TaAgCu2 (I4/mmm), on the lattice of TaRuCu2 by SCAN => theoretical E_gap 0.00 eV
BiCd2Ag3O6 (C2/m), -3% biaxial strain in the (010) plane, other dimensions held by hybrid DFT (HSE06) => theoretical E_gap 0.96 eV
IrMn3Hf2 (R-3m), -1% biaxial strain in the (11-20) plane by HSEsol (remark: not the ground state) => theoretical E_gap 0.00 eV
PbTa2 (I4/mmm), -3.6% biaxial strain in the (110) plane by M06-SX => theoretical E_gap 0.00 eV
Cd4Mo (Im-3m), on the lattice of MoIn4 by hybrid DFT (HSE06) => theoretical E_gap 0.00 eV
Cs4TlICl4 (I4/m) by DFT-PBEsol => theoretical E_gap 3.45 eV
PbCs2Cl2At2 (I4/mmm), at 1.5 GPa by hybrid DFT (HSE06) => theoretical E_gap 2.90 eV
V3Ru (Pm-3n), on the lattice of V3Co by DFT (r2SCAN) => theoretical E_gap 0.00 eV
Al3Pd4 (Immm) by HISS => theoretical E_gap 0.00 eV
ZnCu2GeSe3Te (Cm), on the lattice of Cu2CdGeSe3Te by LAK (remark: doubtful: so small a gap may close between the k-points) => theoretical E_gap 0.08 eV
CrCuO2 (Cmcm), -3% uniaxial strain along [100] by B3PW91 (remark: doubtful: the step to a band edge, which was taken from another method's bands, may not hold here) => theoretical E_gap 3.38 eV [observed: unstrained CrCuO2 (R-3m): band gap 3.2 eV]
CuCsCl2 (P4/nmm) by DFT-PBEsol => theoretical E_gap 1.51 eV